Simulation summary

formula  system  theory  remark  thermochemical threshold energy at 0 K [eV]
gas-phase DEA pathway of AlH2(OH) with AlH2⁻ as the ionic fragment and OH as the neutral fragment  -  PBE0-D3(BJ)//ωB97X-D3(BJ)  not checked against measurements  4.30
process TeH(g) + e⁻ → Te(g) + H⁺(g) + 2e⁻  -  CCSD(T)//ωB97X-D3(BJ)  not checked against measurements  16.30
reaction MoO2Cl(g) + e⁻ → MoOCl⁻(g) + O(g)  -  CCSD(T)//ωB97X-D3(BJ)  not checked against measurements; some of this molecule's thresholds have a large triples correction; a ground state's spin is unsure  4.82
gas-phase ion-pair formation e⁻ + Mo(allyl)(CO) → Mo(CO)⁺ + allyl⁻ + e⁻  -  B2GP-PLYP-D3(BJ)//ωB97X-D3(BJ)  not checked against measurements; a ground state's spin is unsure; spin-contaminated  9.11
gas-phase reaction e + MoOCl(OH) → OH⁺ + MoOCl + 2e  -  ωB97M-V//ωB97X-D3(BJ)  not checked against measurements  17.54
formation of the InCl(OH)⁺/OH⁻ ion pair in electron collisions with free InCl(OH)2 molecules  -  PBE0-D3(BJ)//ωB97X-D3(BJ)  not checked against measurements  9.70
gas-phase dissociative electron attachment e⁻ + GeH(OMe) → GeH⁻ + OCH3  -  B2GP-PLYP-D3(BJ)//ωB97X-D3(BJ)  not checked against measurements  2.75
the gas-phase dissociative ionization e⁻ + SnCl2(OEt) → SnCl(OEt) + Cl⁺ + 2 e⁻  -  ωB97M-V//ωB97X-D3(BJ)  not checked against measurements  14.79
gas-phase dissociative electron attachment e⁻ + In(allyl)Me2 → In(allyl)Me + CH3⁻  -  B2GP-PLYP-D3(BJ)//ωB97X-D3(BJ)  not checked against measurements  2.62
gas-phase ion-pair formation e⁻ + BF3(NHMe2) → BF3⁻ + HNMe2⁺ + e⁻  -  CCSD(T)//ωB97X-D3(BJ)  not checked against measurements  10.16
gas-phase dissociative ionization e⁻ + InMe2(CH2tBu) → InMe2 + CH2tBu⁺ (rearranged) + 2 e⁻  -  PBE0-D3(BJ)//ωB97X-D3(BJ)  not checked against measurements  8.90
formation of Cl⁻ and neutral SiCl(py) by DEA to SiCl2(py) in the gas phase  py: pyridine  B2GP-PLYP-D3(BJ)//ωB97X-D3(BJ)  not checked against measurements  0.68
electron-impact cracking of ZnH(SH) gas to ZnH⁺ + SH + 2e⁻  -  B2GP-PLYP-D3(BJ)//ωB97X-D3(BJ)  not checked against measurements  11.48
gas-phase dissociative ionization e⁻ + iBu → iPr⁺ + CH2 + 2 e⁻  parent molecule: isobutyl radical  CCSD(T)//ωB97X-D3(BJ)  not checked against measurements  11.50
gas-phase dissociative ionization e⁻ + InPhCl2 → InPhCl⁺ + Cl + 2 e⁻  -  B2GP-PLYP-D3(BJ)//ωB97X-D3(BJ)  not checked against measurements  10.66
the gas-phase dissociative ionization e⁻ + WOCl4(SMe2) → WOCl4⁺ + Me2S + 2 e⁻  -  ωB97M-V//ωB97X-D3(BJ)  not checked against measurements  11.12
gas-phase ion-pair formation e⁻ + Ni(CO)2(CNMe) → Ni(CO)2⁺ + CNMe⁻ (as loosely held pieces) + e⁻  CNMe: methyl isocyanide  PBE0-D3(BJ)//ωB97X-D3(BJ)  not checked against measurements; the double hybrid and the other functionals disagree  9.42
WF5⁺ + H + 2e⁻ channel in electron ionization of gaseous WHF5  -  B2GP-PLYP-D3(BJ)//ωB97X-D3(BJ)  not checked against measurements  10.94
dissociative ionization of gaseous WSCl3 into WCl3 + S⁺ + 2 e⁻ by electron impact  -  B2GP-PLYP-D3(BJ)//ωB97X-D3(BJ)  not checked against measurements  15.53
reaction SiHCl(g) + e⁻ → SiCl⁻(g) + H(g)  -  B2GP-PLYP-D3(BJ)//ωB97X-D3(BJ)  not checked against measurements  1.84
gas-phase dissociative electron attachment e⁻ + MgCl(OEt) → Mg(OEt) + Cl⁻  -  B2GP-PLYP-D3(BJ)//ωB97X-D3(BJ)  not checked against measurements  1.21
gas-phase dissociative electron attachment e⁻ + InMe(Me-amd) → In(Me-amd) + CH3⁻  Me-amd: N,N'-dimethylacetamidinato  PBE0-D3(BJ)//ωB97X-D3(BJ)  not checked against measurements  0.99
gas-phase ion-pair formation e⁻ + IrCp(OH2) → IrCp⁻ + H2O⁺ + e⁻  -  r²SCAN-D4//ωB97X-D3(BJ)  not checked against measurements; a ground state's spin is unsure  12.09
the gas-phase dissociative electron attachment e⁻ + HfFCl → HfCl + F⁻  -  CCSD(T)//ωB97X-D3(BJ)  not checked against measurements; spin-contaminated  3.45